First-principles data

With ωB97M-V/SMD//B3LYP-D4, we obtain for aqueous-phase scission of the gallium–phosphorus bond in GaCl<sub>2</sub>(H<sub>2</sub>O)-PH<sub>2</sub> (a molecular model for GaP) by HCl (route starting with metal binding of the new group, in 1 M pre-associated etchant with 3 extra explicit solvent waters) (remark: this method missed its lab check; the change with temperature is unreliable; the metal has fewer neighbors than in many solids, so may react far more easily than its film; the metal may hold too few waters; ωB97M-V's barriers on metals are below measured ones) a Gibbs energy barrier at 80 °C (largest rise from the reactants or any minimum reached first) of 48.8 kJ/mol and a log10 of the Eyring rate per bond in s⁻¹ (80 °C, 1 mol/L of preassociated etchant) of 5.7.
Calculations on the As + La system (two neutral atoms in free space) (lowest state found, E(AB) − E(A) − E(B)) with scalar-relativistic LDA (remark: not checked against measurements) yield an interaction energy (2.2 Å apart) of -4.077 eV.
With RPBE-D3//r²SCAN+rVV10, we obtain for HfCp(NMe2)3 adsorbed on amorphous HfO2 with 6.7 OH per nm² (undissociated, 0.84 molecules/nm²) (remark: not checked against measurements; one small patch, and a learned potential made the glass; at best metastable, as a reacted form is lower in r2SCAN+rVV10; a bond of the surface opens) an adsorption energy (negative if bound) of -1.27 eV.
With ωB97X-D3(BJ), we obtain for gaseous ZnMe(OH)⁻ (doublet, anion of: hydroxo(methyl)zinc) (remark: more diffuse functions might bind the anion more; the ion is at best metastable) a Zn-C distance of 1.979 Å, a Zn-O distance of 1.846 Å and a C-Zn-O angle of 146 degrees.
Calculations on a C atom (bonded to 2 H and 2 C) of intact adsorbed (2,4-dimethylpentadienyl)(ethylcyclopentadienyl)ruthenium on Ru(0001) surface with a 1/4 ML p(2×2) oxygen adlayer in hcp hollow sites (adsorbate coverage of 0.99 per nm²) with PBEsol ΔSCF on r²SCAN+rVV10 geometries (remark: not checked against measurements; the hole is probably overscreened in this small cell) yield a core-level C 1s binding-energy shift (relative to C bonded to 2 H and 2 C in gaseous Ru(EtCp)(dmpd), after adding the adsorbate-free surface's work function) of -0.01 eV.
With r²SCAN+rVV10, we obtain for an unsupported (101) nanosheet comprising 8 cationic layers of orthorhombic Pca21-Hf<sub>0.5</sub>Zr<sub>0.5</sub>O<sub>2</sub> (polar c axis, layer-by-layer Hf/Zr ordering, coverage of 1 H<sub>2</sub>O on each face with 1 H⁺ relocated from the positive to the negative face, both per 37 Å²) (remark: not checked against measurements) an effective coordination number in cation layer 7 (counted from the polarization's positive face) of 6.9 and an effective coordination number in cation layer 8 (counted from the polarization's positive face) of 5.7.
With r²SCAN, we obtain for V_O–2H complex near the interface of a-Al<sub>2</sub>O<sub>3</sub> on a-InGa<sub>3</sub>Zn<sub>2</sub>O<sub>8</sub> (1.2 Å from interface 1 on the amorphous Al<sub>2</sub>O<sub>3</sub> side) (remark: one site in one model; a nearby site is lower; a lower state of another sort isn't counted; includes a wider rearrangement of the stack; a lower structure may be missing; not checked against measurements) a binding energy (positive if bound) relative to 2 separate atoms of interstitial H 4.1 Å into the amorphous Al2O3 (Fermi level at the CBM of amorphous InGa3Zn2O8) of 0.11 eV.
With r²SCAN ΔSCF on r²SCAN+rVV10 geometries, we obtain for a Si atom (in H2ISi; bonded to 2 H and I, and to O of the surface) of the adsorbed product of the step O-H* + SiH2I2 → O-SiH2I* + HI on a-SiO<sub>2</sub> (4.1 OH/nm²) (adsorbate coverage of 0.69 per nm²) (remark: not checked against measurements; one small patch, and a learned potential made the glass; the surface is metastable, as it has a lower form; the product may have lower forms) a core-level Si 2p3/2 binding-energy shift (relative to Si bonded to 2 H and 2 I in gaseous SiH2I2) of -0.05 eV, an initial-state part of the Si 2p3/2 shift (relative to Si bonded to 2 H and 2 I in gaseous SiH2I2) of 0.13 eV and a final-state (screening) part of the Si 2p3/2 shift (relative to Si bonded to 2 H and 2 I in gaseous SiH2I2) of -0.18 eV.
Calculations on lead at the tungsten position in 2H-WS<sub>2</sub> (P6<sub>3</sub>/mmc) with DD-RSH-CAM (remark: spin-orbit coupling matters here, and is left out; a lower state may be missing) yield a transition level above valence band (0/-1) of 0.36 eV and a transition level below conduction band (0/-1) of 1.26 eV.
Calculations on an In atom (neighbours O at 2.00, 2.05, 2.08 and 2.14 Å; nearest metal Zn at 2.86 Å; 2.61 Å from the defect) at interstitial H (charge +1; as a hydroxyl; nearest metals In at 2.6 Å, In at 2.7 Å, In at 2.8 Å, Ga at 2.8 Å and In at 3.0 Å) in amorphous mixed oxide of indium, gallium and zinc in the atomic proportions 3:1:1 with LAK on r²SCAN geometries (remark: such values missed their lab check, which had only other elements; a learned potential made the glass) yield a quadrupole coupling C_Q of ¹¹⁵In of -296 MHz and a field-gradient asymmetry η of 0.46.
With TASK, we obtain for an O vacancy with added H near the interface of amorphous HfO2 on amorphous In2O3 (6.5 Å into the amorphous In2O3 from interface 1) (remark: one site in one model; shallow levels aren't counted; the passivant doesn't stay bonded at the defect; a nearby site is lower; a lower state of another sort isn't counted; its depth differs with its charge) a stable charge with the Fermi level at the VBM of amorphous In2O3 of 3 e and a stable charge with the Fermi level at the CBM of amorphous In2O3 of 1 e.
With ωB97X-D3(BJ), we obtain for gaseous TaH2Cl⁻ (quartet, anion of: chlorodihydridotantalum) (remark: a ground state's spin is unsure) a Ta-H distance (center to ligand) of 1.842 Å, a Ta-Cl distance of 2.402 Å, a Cl-Ta-H angle of 118 degrees and a H-Ta-H angle of 112 degrees.
Calculations on C49 HfSi2(001) with a flat, clean surface (minimal surface repeat unit) with PBEsol + Boltzmann transport (remark: the same calculation in r2SCAN missed its lab check on pure metals) yield a diffuseness 1 - p of electron scattering (share of drift momentum lost, 0 if specular) of 0.282, an added resistivity times thickness per surface of a thick film (averaged over current directions) of 17.50 μΩ cm nm, an added resistivity times thickness per surface of a thick film (current along [100]) of 20.31 μΩ cm nm, an added resistivity times thickness per surface of a thick film (current along [010]) of 14.61 μΩ cm nm, a diffuseness 1 - p of electron scattering (share of drift momentum lost, 0 if specular) (before relaxation) of 0.273 and an added resistivity times thickness per surface of a thick film (if it were fully diffuse) of 62.04 μΩ cm nm.
Calculations on the reaction [C6H5N]H* + Mo(NMe2)4 → [C6H5N]Mo(NMe2)3* + HNMe2 (Mo(NMe2)4 = tetrakis(dimethylamido)molybdenum) at a full inhibitor layer of aniline (bound by aniline + OH* → C6H6N* + H2O; 4.5 per nm²), less one molecule per cell, on amorphous Al2O3 with 7.2 OH per nm² (1.11 nm² cell) with r²SCAN+rVV10 (remark: not checked against measurements; one patch of a glass that a learned potential made; the separated products may be too high; the slab has a lower form) yield a reaction energy (from the separated reactants to the separated products) of 1.15 eV.
Calculations on a surface Mo atom (bonded to 2 O and 10 Mo, and to F of the adsorbate; 1.1 Å below the adsorbate-free surface's top heavy atom; one of 3 alike) beside reacted SF6 (split into F3S (on O) and 3 × F (on Mo)) on p(2×1)-O/Mo(110) (0.5 ML, threefold hollow) (adsorbate coverage of 0.89 per nm²) with r²SCAN+rVV10 (remark: other products may be lower) yield a shortest bond length Mo-O of 2.01 Å, a longest bond length Mo-O of 2.08 Å, a shortest bond length Mo-Mo of 2.62 Å, a longest bond length Mo-Mo of 3.21 Å and a bond length Mo-F (to the adsorbate) of 2.15 Å.
Calculations on an Al atom (in CH3Al; bonded to C, and to 3 Si of the surface) of reacted AlHMe2 (split into CH4Al (on Si) and CH3 (on Si)) on bare Si(100) slab with p(2×2) dimer buckling (adsorbate coverage of 0.85 per nm²) with PBEsol ΔSCF on r²SCAN+rVV10 geometries (remark: not checked against measurements; other products may be lower) yield a core-level Al 2p3/2 binding-energy shift (relative to Al bonded to H and 2 C in gaseous AlHMe2) of -1.38 eV.